Simulation summary

DFT (r2SCAN) gives Y2Fe3Al (P63/mmc) a magnetic moment of 0.97 μB/atom.

DFT (r2SCAN) predicts that a (10-11) slab of HfFe6Sn6 (P6/mmm) (8.1 Å thick film) (remark: not the ground state) has a magnetic moment of 1.26 μB/atom.

HSE12s gives Nb2Cu3Al (P63/mmc) a magnetic moment of 0.32 μB/atom.

DFT-PBEsol gives Mn4Co3CuZn8 (Fmmm) a magnetic moment of 0.95 μB/atom.

DFT-PBEsol gives the (110) surface of RuFeIr4 (Pmmm) (6.5 Å film) a magnetic moment of 0.40 μB/atom.

HISS predicts that a (100) slab of Cs2NiCl5 (I4mm) (7.2 Å thick film) has a magnetic moment of 0.12 μB/atom.

hybrid DFT (HSE06) gives a (010) slab of MgMnBi2S4Cl2 (C2/m) (7.7 Å thick film) (remark: not the ground state) a magnetic moment of 0.50 μB/atom.

TM gives the (11-20) surface of Co2AgCu (R3m) (7.8 Å film) a magnetic moment of 0.89 μB/atom.